According to r2SCAN+rVV10, triclinic CoAu2(CN)8·8H2O in P-1 has a mean electron effective mass of 27.00 electron masses. At the r2SCAN+U level, cubic LiCrO2 (lithium chromium oxide) in Fd-3m shows a quadrupole coupling size (Cr) of 1.84 MHz, a highest NQR line (Cr) of 0.975 MHz, a field gradient Vzz (O) of -1.63 ×10²¹ V/m², a field gradient's asymmetry (O) of 0.04, a quadrupole coupling size (O) of 1.01 MHz and a highest NQR line (O) of 0.302 MHz. According to DFT (r2SCAN), Nb5Rh4Au in P4/mmm has a permittivity at 633 nm (ε1) of -3.6 and a permittivity at 633 nm (ε2) of 32. According to r2SCAN+rVV10, monoclinic SrCa2PbSe4 in P2/m has a mean Bader charge (Sr) of 1.50 e, a mean Bader charge (Ca) of 1.50 e, a mean Bader charge (Pb) of 0.97 e and a mean Bader charge (Se) of -1.37 e.